We ran PBEsol interface lineup with HSE06 bulk band edges including spin-orbit coupling on Y$_3$Si$_5$/Si (doping 3 × 10²⁰ cm⁻³) and found that its Φ$_{Bn}$ is 0.364 eV. We ran our DFT code (PBEsol) on SiC: 4H-SiC with 2 N and 1 H added, and 3 C removed, in charge state +1, structure f11d50 and found that its energy change from the start is -0.29 eV. When Si, doped with 10^20.37 cm⁻³ Ga, grown at 1200 °C with 10^0 bar of hydrogen, annealed at 600 °C is calculated with VASP (PBEsol with hybrid band edges), the log₁₀ of the free-hole density n$_h$ in cm⁻³ is 20.37, the acceptor ionization energy is 0.0431 eV, the log10 of the number of compensating elementary charges per cm³ is 17.85 and the solute supersaturation Δμ is 0.200 eV. We ran G₀W₀@r²SCAN on lithium aluminum oxide (LiAlO$_2$) (space group P6$_3$mc, hexagonal) and found that its smallest direct quasiparticle gap from G0W0 on top of r2SCAN is 10.10 eV and its r2SCAN-based G0W0 direct–fundamental gap difference is 0.00 eV.